Calculated properties

Formula  Space group  Theory  ρ_calc [g/cm³]  Energy relative to competing phases [meV/atom]  E_coh per atom [eV/atom]  N(EF) [per eV per atom]
MgRh2Sn  Fm-3m  r2SCAN  9.34  -48  4.63  0.40